Calculated properties

crystal; space group; case; method; remark; result; measured
famatinite (Cu3SbS4); -; biaxially strained by +2.4% in the (100) plane, cell otherwise fixed; TM; -; calculated band gap 0.00 eV; unstrained Cu3SbS4 (famatinite, I-42m): band gap 0.74 eV (298 K)
monoclinic Ge4O2SBr2; C2/m; -; DFT (PBEsol); doubtful; "mean electronic relative permittivity 9.231; long-wavelength refractive index (mean over directions) 3.038"; -
monoclinic CaPdO3; C2/m; -; r2SCAN+D3(BJ)-ATM; without LO-TO splitting; highest zone-center phonon 645 cm-1; -
tetragonal Au2AgIn2Sn; P-4m2; biaxially strained by -0.75% in the (001) plane; r2SCAN meta-GGA; doubtful; energy relative to the unstrained cell 0.215 meV/atom; -
trigonal Au2Al3; P-3m1; constrained to the Pt2Al3 lattice; r2SCAN-L; -; density of states within about 0.2 eV of the Fermi level 0.233 states/eV per atom; -
rhombohedral Ga4Al3Sb7; R3m; -; PET-OMAD-S (machine-learned potential); -; bulk modulus 48 GPa; -
hexagonal LaFBr2; P6_3/mmc; +1.5% uniaxial deformation along [11-20]; DFT-LDA; -; volume 25.2 Å³/atom; -
w-BN; P6_3mc; biaxially strained by +1% in the (11-20) plane, cell otherwise fixed; DFT (PBEsol); -; "energy relative to the unstrained cell 3.602 meV/atom; mean in-plane stress, positive in tension 10.17 GPa"; -